| formula | space group | system | functional | remark | result |
|---|---|---|---|---|---|
| silicon | Fd-3m, cubic | Ni_Si at the 60° perfect dislocation, Burgers vector 1/2⟨110⟩, line along ⟨110⟩, glide plane (111), core structure: glide set, with a 5/7 ring and its core atoms paired along the line, one defect per 15.4 Å of line | dielectric-dependent r²SCAN hybrid on r²SCAN geometries | the same calculation in r2SCAN missed its lab check | E<sub>b</sub> to the dislocation (E<sub>b</sub> > 0 attractive), E<sub>F</sub> at midgap, q<sub>core</sub> = 0, q<sub>bulk</sub> = -1 2.03 eV |
| GaSb | F-43m | Mg on Ga's site at the Ga core of the 90° Shockley partial, Burgers vector 1/6⟨112⟩, line along ⟨110⟩, glide plane (111), core structure: glide set, with the double-period reconstruction, one defect per 17.3 Å of line | DFT-r2SCAN | this method missed its lab check in Si; includes the potential of a charged line, which depends on the cell | binding energy to the dislocation (positive = attractive) at a Fermi level 0.07 eV above the VBM 0.25 eV; binding energy to the dislocation (positive = attractive) at a Fermi level 0.37 eV above the VBM 0.21 eV |
| silicon carbide | P6<sub>3</sub>mc, hexagonal | B interstitial at the C core of the vacancy-type Frank partial, 4H, 1/4[0001] Burgers vector, ⟨11-20⟩ line, (0001) fault, lowest core configuration found, one defect per 12.3 Å of dislocation line | DFT-r2SCAN | this method missed its lab check in Si; the clean core has a lower form, which was corrected for; the core shifts or is rebuilt, so it depends on the defects' spacing | binding energy to the dislocation (positive = attractive) at a Fermi level 0.57 eV above the VBM 4.67 eV; binding energy to the dislocation (positive = attractive) at a Fermi level 1.74 eV above the VBM 6.21 eV |
| Ge | Fd-3m | Pd on Ge's site at the 90° Shockley partial, Burgers vector 1/6⟨112⟩, line along ⟨110⟩, glide plane (111), core structure: glide set, with the double-period reconstruction, one defect per 16.1 Å of line | dielectric-dependent r²SCAN hybrid on r²SCAN geometries | the same calculation in r2SCAN missed its lab check in Si; an electronic state is unsure | E<sub>b</sub> to the dislocation (E<sub>b</sub> > 0 attractive), E<sub>F</sub> at midgap, q<sub>core</sub> = -2, q<sub>bulk</sub> = 0 1.08 eV |
| gallium arsenide | F-43m, cubic | H in an interstitial site at the Ga core of the perfect 60° dislocation, Burgers vector 1/2⟨110⟩, line along ⟨110⟩, glide plane (111), core structure: glide set, with a 5/7 ring and a single period, one defect per 16.0 Å of line | HSE06 on r²SCAN geometries | the same calculation in r2SCAN missed its lab check in Si; includes the potential of a charged line, which depends on the cell | binding energy to the dislocation (positive = attractive) at a Fermi level 0.17 eV above the VBM 0.63 eV; binding energy to the dislocation (positive = attractive) at a Fermi level 1.08 eV above the VBM 1.67 eV |
| C | Fd-3m | interstitial B at the 90° Shockley partial, Burgers vector 1/6⟨112⟩, line along ⟨110⟩, glide plane (111), core structure: glide set, with the double-period reconstruction, one defect per 10.1 Å of line | DFT-r2SCAN | this method missed its lab check in Si | E<sub>b</sub> to the dislocation (E<sub>b</sub> > 0 attractive), E<sub>F</sub> at midgap, q<sub>core</sub> = 0, q<sub>bulk</sub> = -1 7.00 eV; segregation energy to the dislocation for charge state +1, sign chosen so that positive means attraction 7.12 eV; segregation energy to the dislocation for charge state 0, sign chosen so that positive means attraction 7.25 eV; segregation energy to the dislocation for charge state -1, sign chosen so that positive means attraction 6.29 eV |
| indium phosphide | F-43m, cubic | substitutional Be on the In site at the In core of a Lomer dislocation, Burgers vector 1/2⟨110⟩, line along ⟨110⟩, glide plane (001), core structure: 5/7 ring, one defect per 16.7 Å of line | dielectric-dependent r²SCAN hybrid on r²SCAN geometries | the same calculation in r2SCAN missed its lab check in Si; includes the potential of a charged line, which depends on the cell; the crystal between the cell's cores is strongly sheared | E<sub>b</sub> to the dislocation (E<sub>b</sub> > 0 attractive), E<sub>F</sub> at midgap, q<sub>core</sub> = +1, q<sub>bulk</sub> = -1 0.73 eV |
| tantalum | Im-3m, cubic | Ar_Ta at the 1/2⟨111⟩ edge dislocation, 1/2⟨111⟩(110) slip system, dislocation line along ⟨112⟩, one defect every 8.0 Å along the dislocation | DFT-PBEsol | the same calculation in r2SCAN missed its lab check | defect–dislocation interaction energy, with attraction counted as positive 1.13 eV |